compound, symmetry, system, method, result, lab value
Bi2 Sb1 Sc3, "P-3m1, trigonal", same cell size and shape as Y3SbBi2, OFR2, density of states within about 0.2 eV of the Fermi level 0.170 states/eV per atom, -
D03 Cu3Al, -, +1% uniaxial deformation along [001], r2SCAN, density of states within about 0.2 eV of the Fermi level 0.255 states/eV per atom; mean Fermi velocity 12.24 10⁵ m/s, -
Ag5 Hf1, "P4/mmm, tetragonal", "biaxial ε_∥ = +1%, (001) plane", mBEEF, "density of states within about 0.2 eV of the Fermi level 0.533 states/eV per atom; mean in-plane stress, positive in tension 0.868 GPa", -
Al1 Pt2 Sc3, "Immm, orthorhombic", "biaxial ε_∥ = -3%, (001) plane", r2SCAN+SOC, "density of states within about 0.2 eV of the Fermi level 0.539 states/eV per atom; energy relative to the unstrained cell 18.81 meV/atom; mean in-plane stress, positive in tension -5.625 GPa", -
Ag2 Al4 Cu1 Ir1, "P3m1, trigonal", "uniaxial strain ∥ [11-20]: +1.6%, transverse dimensions constant", vdW-DF-cx, density of states within about 0.2 eV of the Fermi level 0.241 states/eV per atom, -
B2 nickel monoaluminide, -, -2% uniaxial deformation along [110], HSE06, "density of states within about 0.2 eV of the Fermi level 0.299 states/eV per atom; mean Fermi velocity 9.616 10⁵ m/s; energy relative to the unstrained cell 3.152 meV/atom; uniaxial stress, positive in tension -4.304 GPa", -
Al1 Ni2, "I4/mmm, tetragonal", same cell size and shape as Pt2Al, BLYP, density of states within about 0.2 eV of the Fermi level 0.656 states/eV per atom; mean Fermi velocity 3.980 10⁵ m/s, -
NiAs-type chromium(II) telluride, -, -, r2SCAN, density of states within about 0.2 eV of the Fermi level 0.366 states/eV per atom; mean Fermi velocity 4.162 10⁵ m/s; spin polarisation near the Fermi level 99.84 %; largest spin moment on one atom 3.995 μB, "ordered moment 2.45 μB (NiAs type, for Cr)"
In1 La1 Mg1 Zn2, "I-4m2, tetragonal", -, rSCAN, density of states within about 0.2 eV of the Fermi level 0.519 states/eV per atom, -
ordered Ta0.5Nb0.5Co3, "Fm-3m, cubic", "biaxial ε_∥ = +1%, (110) plane", PBEsol, "density of states within about 0.2 eV of the Fermi level 1.009 states/eV per atom; energy relative to the unstrained cell 3.898 meV/atom; mean in-plane stress, positive in tension 5.260 GPa", -
palladium diselenide (PdSe2), "P-3m1, trigonal", same cell size and shape as PdTe2, HSE06, density of states within about 0.2 eV of the Fermi level 0.353 states/eV per atom; mean Fermi velocity 4.034 10⁵ m/s, -
Bi2 Ca1 Zr1, "R-3m, rhombohedral", "uniaxial strain ∥ [1-100]: +2.4%, transverse dimensions constant", PBEsol, "density of states within about 0.2 eV of the Fermi level 0.280 states/eV per atom; mean Fermi velocity 5.588 10⁵ m/s; energy relative to the unstrained cell 4.413 meV/atom; uniaxial stress, positive in tension 1.974 GPa", -